Computed values

1. EI fragmentation C3H8 + e⁻ → [CH3]⁺ + C2H5 + 2e⁻ (gas phase), parent molecule: propane: CCSD(T)//ωB97X-D3(BJ) Eth (thermochemical, 0 K) 13.55 eV
2. C at an interstitial site near the interface between (11-20)-oriented 4H-SiC and its SiO2 overlayer, in SiO2 (amorphous), d = 4.7 Å from interface 1, bonded neighbours 2 O + 1 Si and 1 O + 2 Si in charge states +2 and -2, respectively: HISS (remark: one site in one model; one charge is only metastable; not converged with the cell's size; the same calculation in HSE06 missed its lab check) E(-1/-2) − EV in terms of the 4H-SiC valence band edge 4.14 eV
3. wurtzite GaN with 8.33% B on the cation sublattice, (0001) layer biaxially strained by +3%, one Ga44B4N48 quasirandom cell, no configurational averaging: r²SCAN (remark: not checked against measurements) c-axis longitudinal acoustic velocity with piezoelectric stiffening 8.00 km s⁻¹
4. gaseous AlH(NEtMe), name: (ethylmethylamido)hydridoaluminium: r2SCAN-D4//ωB97X-D3(BJ) (remark: not checked against measurements) vertical IE 7.43 eV, first adiabatic ionization energy 6.34 eV, EA (vertical) 0.44 eV, EA_ad 0.92 eV, vertical electron detachment energy of the anion 1.17 eV
5. cubic ZrC [Fm-3m], shear displacement of 1/2[110] across the (001) slip plane: PBEsol on r2SCAN geometries (remark: not checked against measurements) unstable stacking fault energy γ_usf with relaxation only normal to the slip plane 2940 mJ/m²
6. the gas-phase reaction Al(CH3)3 + Si(NH2)4 → Al(NHSi(NH2)3)(CH3)2 + CH4, second reactant: a molecular model of an amino group; surface modeled: silicon nitride: ωB97X-D3(BJ) (remark: the new group bends back onto the metal, which a surface may not allow) newly formed Al–N bond distance in product 1 1.86 Å, MBO(Al–N) for the new bond in the first product 0.82, net atomic charge of Al in the first product by Hirshfeld partitioning 0.47 e
7. electron-impact cracking of TaF3Cl2 gas to TaF3Cl⁺ + Cl + 2e⁻: PBE0-D3(BJ)//ωB97X-D3(BJ) (remark: not checked against measurements) Eth (thermochemical, 0 K) 11.62 eV
8. gaseous AsOF2, name: difluorooxoarsenic: B2GP-PLYP-D3(BJ)//ωB97X-D3(BJ) (remark: not checked against measurements) vertical IE 12.09 eV, first adiabatic ionization energy 10.71 eV, EA (vertical) 3.90 eV, EA_ad 4.25 eV, vertical electron detachment energy of the anion 4.53 eV